First-principles data

[PBEsol] ZrTiAg, thin film exposing the (100) face, about 9 Å thick, with lithium in place of the outermost silver: N(E) within ~0.2 eV of EF = 1.157 states/eV per atom, spin polarisation of the electronic states near the Fermi level = 6.96 %, largest single-site spin moment (m_max) = 0.891 μ_B
[r2SCAN] YAlSi₂ (space group P-3m1), (10-11) surface plane, t_film = 13.5 Å (remark: doubtful): N(E) within ~0.2 eV of EF = 0.416 states/eV per atom
[HSE06] CaY2Au2CuIn3 (space group Amm2), (110) surface, 7.1 Å film (remark: doubtful): N(E) within ~0.2 eV of EF = 0.425 states/eV per atom
[HSE06] YPtPdIn (space group F-43m), (110) surface plane, t_film = 9.5 Å: N(E) within ~0.2 eV of EF = 0.416 states/eV per atom